Task: estimate the HISS result for a vacant O site near the interface of orthorhombic-phase Hf₀.₅Zr₀.₅O₂(100) on amorphous Al₂O₃ (at a depth of 3.4 Å in amorphous Al₂O₃ from interface 1, 3-fold coordinated by Al) (remark: one site in one model; shallow levels aren't counted; the defect moves or rebonds away from this site; a lower structure may be missing).
Answer: lowest-energy charge state with the Fermi level at the valence-band maximum of orthorhombic Hf₀.₅Zr₀.₅O₂ 2 e and lowest-energy charge state with the Fermi level at the conduction-band minimum of orthorhombic Hf₀.₅Zr₀.₅O₂ 0.00 e